First-principles data

Mn diffusion along the coincidence interface of Cu(111) with bcc Ta(110), 14:10 coincidence cell, rotation angle 10.2°, Ta strained by 3.1% and -2.7% by RPBE (remark: the same calculation in r2SCAN missed its lab check; an idealized interface) -> E_m of the Mn interstitial/interstitialcy along [-101] 1.07 eV, E_m of the Mn interstitial/interstitialcy along [1-21] 1.07 eV